rev-vdW-DF2 run on Mo2ZrSnS8 in P2/m finished: mean density of states in a window of roughly ±0.4 eV centred on E_F = 0.477 states/eV per atom
optB88-vdW run on MoZn12 in Im-3 finished: mean density of states in a window of roughly ±0.4 eV centred on E_F = 0.329 states/eV per atom
DFT-r2SCAN run on SrLaAgZn in Cm finished: mean density of states in a window of roughly ±0.4 eV centred on E_F = 0.865 states/eV per atom, energy per atom referenced to the Amm2 atomic arrangement = -2.975 meV/atom
DFT-r2SCAN run on paramontroseite VO2, (010)-plane biaxial strain: -1.6% finished: mean density of states in a window of roughly ±0.4 eV centred on E_F = 0.410 states/eV per atom, spin polarization near the Fermi level = 99.90 %, maximum atom-resolved spin moment = 0.837 μB, total energy per atom referenced to zero strain = 3.025 meV/atom, average in-plane stress (tensile positive) = -2.930 GPa
DFT-PBEsol run on Cr6Al2GaB6 in C2/m finished: mean density of states in a window of roughly ±0.4 eV centred on E_F = 0.596 states/eV per atom
DFT-HSE06 run on Y6Ir4AgAu in I4/mmm finished: mean density of states in a window of roughly ±0.4 eV centred on E_F = 0.463 states/eV per atom
DFT-r2SCAN run on NpNi2Si2 in I4/mmm (remark: doubtful: the cell isn't fully relaxed) finished: mean density of states in a window of roughly ±0.4 eV centred on E_F = 1.030 states/eV per atom, spin polarization near the Fermi level = -7.98 %, maximum atom-resolved spin moment = 3.604 μB
DFT-HSE06 run on PdCo3Au3In5 in P3m1 finished: mean density of states in a window of roughly ±0.4 eV centred on E_F = 0.346 states/eV per atom, spin polarization near the Fermi level = -15.52 %, maximum atom-resolved spin moment = 1.971 μB
r2SCAN+SOC run on Cu4SiGeTe6 in Cm, -2.4% biaxial strain in the (100) plane, other dimensions held finished: mean density of states in a window of roughly ±0.4 eV centred on E_F = 0.177 states/eV per atom
DFT-PBEsol run on HfTiAg10 in I4/mmm, -1% uniaxial strain along [001] finished: mean density of states in a window of roughly ±0.4 eV centred on E_F = 0.557 states/eV per atom, total energy per atom referenced to zero strain = 0.338 meV/atom, σ (uniaxial, tension positive) = -0.665 GPa
DFT-PBEsol run on Au3Ni4 in C2/m, magnetic ordering: ferromagnetic finished: mean density of states in a window of roughly ±0.4 eV centred on E_F = 1.494 states/eV per atom, spin polarization near the Fermi level = -41.68 %, maximum atom-resolved spin moment = 0.442 μB
DFT-r2SCAN run on HfFePd6 in P4/mmm, lattice fixed to that of HfTiPd6 (remark: doubtful: the average over energy may be far from the value at the Fermi level itself, and can even change the other way) finished: mean density of states in a window of roughly ±0.4 eV centred on E_F = 0.481 states/eV per atom
MVS run on Pb3TaZr2O9 in P-3m1 finished: mean density of states in a window of roughly ±0.4 eV centred on E_F = 0.306 states/eV per atom
DFT (LDA) run on TiMo3Ge8 in Pm finished: mean density of states in a window of roughly ±0.4 eV centred on E_F = 0.425 states/eV per atom
DFT-r2SCAN run on VCrFe4Pt18 in I4/mmm, -0.8% biaxial strain in the (001) plane (remark: not the ground state) finished: mean density of states in a window of roughly ±0.4 eV centred on E_F = 0.798 states/eV per atom, spin polarization near the Fermi level = -1.88 %, maximum atom-resolved spin moment = 3.608 μB, total energy per atom referenced to zero strain = 1.873 meV/atom, average in-plane stress (tensile positive) = -2.664 GPa
MS1 run on ordered GeS0.5Se0.25Te0.25 in R3m, R3m-type order, 10% pairs of dissimilar atoms finished: mean density of states in a window of roughly ±0.4 eV centred on E_F = 0.061 states/eV per atom